| Formula | Symmetry | System | Theory | ⁶⁹Ga quadrupole coupling constant [MHz] | Site spin magnetisation (Voronoi-cell integration) [electrons] |
|---|---|---|---|---|---|
| wurtzite GaN | P63mc | interstitial Ti, charge +3, spin 1/2, about Cs symmetry, nucleus: Ga with 4 N at 1.94 to 2.00 Å, 3.64 Å from the atom with the most spin, mean of 2 alike | PBEsol on HSE06 geometries | 14.2 | 0.004 |